Crystal  Symmetry  Case  Method  Remark  Result
alpha-quartz SiO2  P3221  Ga on Si's site next to interstitial Li, charge -1, spin 1/2, about C1 symmetry, nucleus: Ga with 4 O at 1.85 to 2.11 Å, part of the defect and with the most spin  PBEsol on HSE06 geometries  this charge is never the stable one  ⁶⁹Ga quadrupole coupling constant 27.7 MHz; ∫(ρ↑ − ρ↓) dV over the atom's Voronoi cell 0.407 electrons
RuO4 on aminated monoclinic HfO2(001) bearing 3.8 nm⁻² bridging NH2 and 3.8 nm⁻² bridging OH  -  non-dissociative adsorption, θ = 0.95 nm⁻²  RPA+rSE@PBEsol//r²SCAN+rVV10  not checked against measurements; probably bound too strongly, as single excitations are large; the surface is metastable, as it has a lower form  binding energy to the surface (negative if bound) -0.90 eV